MS1 run on Pd2Pt12MoV (No. 139) (remark: doubtful: it includes the strain energy of another functional's geometry) finished: VPt6Pd–MoPt6Pd mixing energy (P4/mmm endmembers as reference) = -0.227 meV atom⁻¹